monoclinic HfO2(-111) hydroxylated to 2.3 bridged and 2.3 terminal OH groups/nm², surface Hf atom (bonded to 6 O, and to O of the adsorbate; 1.6 Å below the adsorbate-free surface's top heavy atom) beside the adsorbed product of the step O-SiMe2(NMe2)* + H2O → O-SiMe2(OH)* + HNMe2 (earlier: SiMe2(NMe2)2 binds at O-H and loses NMe2 as HNMe2), θ = 0.76 nm⁻²; HSE06 ΔSCF on r2SCAN+rVV10 geometries (remark: its lab check passed, but had no case like this; the product may have lower forms; less sure for a transition metal in a compound); Hf 4f7/2 chemical shift referenced to the substrate's own Hf 4f7/2 line 0.27 eV